Computed values

the reaction TaF5* → TaF4* + F* on Si-terminated TaSi2(10-12) precovered with 7.9 Cl per nm², 1.53 nm² cell by rev-vdW-DF2 (remark: this method missed its lab check on clean surfaces' barriers; the surface itself rearranges; the layer rearranges into a lower form than its reference; counts from the reactant's rearranged layer; the top may be too high, as its layer is in a higher form than the reactant's; may include a further rebuilding of the surface) -> activation barrier from the adsorbed reactant 1.79 eV
clean Si(111)-2x2, adatom model, reaction InCl3(g) → InCl2* + Cl* (dissociative adsorption; InCl2 goes to the Si rest atom and Cl to the Si adatom) at an adatom and the nearest rest atom (bare Si and bare Si), surface supercell of 1.54 nm² by r²SCAN+rVV10 -> length of the new In-Si bond in the product 2.55 Å, length of the new Cl-Si bond in the product 2.07 Å
amorphous InGaZnO_x (In/Ga/Zn molar ratio 1/2/1), O atom (neighbours Ga at 1.83 Å (which has 5 O), Ga at 1.92 Å (5 O), In at 2.27 Å (6 O), In at 2.50 Å (6 O)), melt-quench model no. 7, without defects, 1 eV smearing, energy calibration from the experimental ZnO peak position by r²SCAN with a full core hole (remark: such values missed their lab check; a learned potential made the glass) -> onset of the O K-edge absorption (where the cross-section reaches 0.25 Mb) 532.30 eV, centroid of the O K-edge absorption (over 528 to 548 eV) 538.81 eV, peak energy of the O K-edge absorption (1st of 4 peaks) 534.0 eV, peak energy of the O K-edge absorption (2nd of 4 peaks) 536.7 eV, peak energy of the O K-edge absorption (3rd of 4 peaks) 539.1 eV, peak energy of the O K-edge absorption (4th of 4 peaks) 541.3 eV
near-interface V_As plus F for Al2O3 on Ga-terminated GaAs(001), 1.7 Å into GaAs from interface 1 (cation-terminated top (001) face of GaAs, in contact with Al2O3) by r2SCAN (remark: one site in one model; the defect moves or rebonds away from this site; includes a wider rearrangement of the stack; a lower state of another sort isn't counted; not checked against measurements) -> binding energy (positive if bound) relative to a free F atom (charge +1 before and after) 4.34 eV
dissociation of adsorbed RuOF4 into adsorbed RuF4 and O on C2H5-precovered Ru(0001) (4.9 C2H5 per nm²), A = 1.02 nm² by RPBE//rev-vdW-DF2 (remark: the layer has a lower arrangement that the search missed; the saddle has no imaginary mode on a rigid slab; the search may have missed a lower arrangement of the layer; any barrier to entering the layer is left out) -> energy of the transition state relative to the gas-phase reactant -2.16 eV
two-dimensional WSe2 monolayer, one impact of a neutral 25 eV Xe atom, incidence along the surface normal, lateral distance 0.51 Å to an Se at the top and 1.48 Å to a W 1.7 Å below the top, slab temperature 0 K by RPBE on r²SCAN geometries (remark: not checked against measurements; one trajectory, not a mean) -> lasting energy change (of the relaxed slab and whatever left it, at rest, over the untouched slab and the free projectile) 6.35 eV
sphalerite zinc selenide, interstitial hydrogen atom (H_i), total magnetic moment 1 μB for q = 0 and 0 μB for q = -1 by DD-r²SCAN (remark: one charge is never the lowest (negative U); one vibration describes it poorly; from an extrapolated curve; such barriers missed their lab check, and real ones can be far lower) -> classical capture barrier from the configuration-coordinate curves (hole capture at charge -1) 0.24 eV
pristine (110) facet of Ta, ordered monolayer of the alcohol C12H26O (R-OH → RO* + ½ H2, R = dodecyl), surface density 3.72 molecules per nm², 2 in each cell by rev-vdW-DF2 -> number of gauche bonds in the tails 0 per cell, mean number of bonds to the surface 3 per molecule, mean bond length from the molecule's O to the surface's Ta 2.23 Å
I atom transfer from adsorbed Al(CH2CHCH2)I2 to the Al-terminated Ni2Al3(10-11) surface, leaving Al(CH2CHCH2)I* by r²SCAN+rVV10//rev-vdW-DF2 (remark: this method puts whole depositions too far uphill) -> reaction energy (each species adsorbed separately) -0.49 eV
amorphous InGaZnO_x (In/Ga/Zn molar ratio 2/3/1), O atom (neighbours Ga at 1.84 Å (which has 4 O), Zn at 1.90 Å (4 O), In at 2.05 Å (3 O); 2.58 Å from the defect) at an O vacancy holding one H (charge -1; as H on metal; the missing O was bonded to 3 In; nearest metals In at 1.8 Å, In at 2.3 Å, In at 2.5 Å, Zn at 2.9 Å and Ga at 3.0 Å) by r2SCAN (remark: such values missed their lab check; a learned potential made the glass; metals trap two of the electrons, and in HSE06 such forms are almost never as stable as charge +1) -> quadrupole coupling C_Q of ¹⁷O 4.63 MHz, field-gradient asymmetry η 0.48
amorphous InGaZnO_x (In/Ga/Zn molar ratio 10/1/1), O atom (bonded to 4 In; 2.77 Å from the defect) at an O vacancy with one H 2.7 Å away (charge -1; as H on metal; the missing O was bonded to 3 In; the metals nearest to the vacant site are Ga at 1.6 Å, In at 2.1 Å, In at 2.1 Å, In at 2.2 Å and In at 3.9 Å) by LAK on r²SCAN geometries (remark: such values missed their lab check; a learned potential made the glass; it may ionize in a larger cell; metals trap two of the electrons, and in HSE06 such forms are almost never as stable as charge +1) -> quadrupole coupling C_Q of ¹⁷O 1.86 MHz
Si on Hf's site near the interface of monoclinic HfO2(001) on amorphous SiO2, 0.4 Å into the monoclinic HfO2 from interface 2, at a site bonded to 7 O, Fermi level at the VBM of monoclinic HfO2, against Si and hcp Hf by r2SCAN (remark: one site in one model; includes a wider rearrangement of the stack; not checked against measurements) -> formation energy (charge +1) 2.57 eV, formation energy (charge -1) 7.60 eV
alpha-alumina, zinc–magnesium complex (Zn_Al–Mg_Al), charge +1, spin 3/2, about C1 symmetry, nucleus: O with 3 Al at 1.87 to 2.06 Å and 1 Mg at 2.33 Å, with the most spin by HSE06 -> net p spin on the atom (in its PAW sphere) 0.592 electrons
C substituting for Si close to the interface between SiO2 and 4H-SiC(1-100), depth 0.3 Å on the 4H-SiC side of interface 2, 3C+1O coordination by HSE06 (remark: one site in one model; this method missed its lab check) -> isotropic C-13 hyperfine coupling of the atom with the most spin (charge state +1) 92.5 MHz
reaction Al(CH3)(Cp)* → Al(CH3)* + (Cp)* on Al/Ir-terminated IrAl(110) by harmonic transition-state theory on r²SCAN+rVV10//rev-vdW-DF2 (remark: the same calculation in rev-vdW-DF2 missed its lab check on barriers; an adsorbate's ring lies on the surface, and has nearly left its metal) -> log10 of the forward rate constant in s⁻¹ (200 °C) 7.8, log10 of the forward rate constant in s⁻¹ (300 °C) 8.8, log10 of the forward rate constant in s⁻¹ (400 °C) 9.5
tetragonal copper dialuminide in No. 140, free-standing (110) nanofilm (thickness 4.8 nm), atomic layers: 45, termination: Al on both faces, as-cut spacing to next Al layer: 1.35 Å by PBEsol on rescaled r²SCAN geometries (remark: not checked against measurements) -> excess energy over the bulk crystal (0 K, surplus atoms referred to Al metal) 0.045 eV/atom, excess energy per nominal surface area (0 K, surplus atoms referred to Al metal) 1.19 J/m²